Computed values

DFT (r2SCAN) run on Li4YSbO6 [C2] finished: hole effective mass at 4° from [101] = 1.9 mₑ, hole effective mass at 6° from [10−1] = 8.7 mₑ, mh* along b = 12 mₑ
DFT (r2SCAN) run on NaBa3NpO6 [R-3c] finished: m* of holes parallel to the (001) plane = 24 mₑ, effective hole mass along the crystallographic c axis = 8.8 mₑ
r2SCAN+rVV10 run on SbN2F5 [Immm] finished: mh* along b = 3.4 mₑ, effective hole mass along the crystallographic c axis = 50 mₑ
r2SCAN+rVV10 run on C10H7F3O3 [P-1] finished: hole mass mh at 2° off the b-axis = 3.2 mₑ
r2SCAN+rVV10 run on Rb4RhSbCl12 [P4/mmm] finished: m* of holes parallel to the (001) plane = 2.1 mₑ
DFT (r2SCAN) run on FeCr2Se4 [C2/m] finished: hole effective mass at 5° from the normal to the ab plane = 1.2 mₑ, mh* along b = 1.4 mₑ, hole effective mass at 5° from the a axis = 2.0 mₑ
r2SCAN+rVV10 run on SrBiBS4 [C2/m] finished: mh* along b = 0.40 mₑ, hole effective mass along [10−1] = 0.75 mₑ, hole effective mass at 25° from the normal to the ab plane = 5.0 mₑ
r2SCAN+rVV10 run on NpGe2F8 [C2/m] finished: hole effective mass at 13° from [10−1] = 15 mₑ, mh* along b = 22 mₑ
r2SCAN+U+rVV10 run on 1T-vanadous chloride finished: m* of holes parallel to the (001) plane = 9.0 mₑ, effective hole mass along the crystallographic c axis = 48 mₑ
r2SCAN+rVV10 run on Na2Pb3Te4 [C2/m] finished: mh* along b = 0.29 mₑ, hole effective mass at 11° from the a axis = 0.38 mₑ, hole effective mass at 11° from the normal to the ab plane = 6.0 mₑ
r2SCAN+U run on ZnNiP2O7 [P2_1/c] finished: mh* along b = 3.6 mₑ, effective hole mass along the crystallographic c axis = 6.3 mₑ
r2SCAN+rVV10 run on C28H20Br2HgN8O2 [P-1] finished: hole mass along the a-axis = 1.1 mₑ
r2SCAN+rVV10 run on RbCeBeSe3 [P2_1/m] finished: mh* along b = 15 mₑ
r2SCAN+rVV10 run on K3Sn2Br7 [I4/mmm] finished: m* of holes parallel to the (001) plane = 0.096 mₑ
r2SCAN+rVV10 run on NaCaCl3 [R-3] finished: m* of holes parallel to the (001) plane = 6.7 mₑ, effective hole mass along the crystallographic c axis = 1.9 mₑ
DFT (r2SCAN) run on Sr17Ge6N14 [P-1] finished: hole effective mass at 7° from the a axis = 0.91 mₑ, hole effective mass mh* at 13° from [001] = 3.3 mₑ, hole effective mass at 2° from the normal to the ac plane = 38 mₑ